DFT results

1. wurtzite gallium(III) nitride, pair made of substitutional F on the N site and substitutional Fe on the Ga site, q = +1, S = 2, approx. Cs point group: r²SCAN on HSE06 geometries sum of F atomic spin populations 0.00 electrons, sum of Fe atomic spin populations 3.56 electrons, sum of Ga atomic spin populations 0.06 electrons, sum of N atomic spin populations 0.38 electrons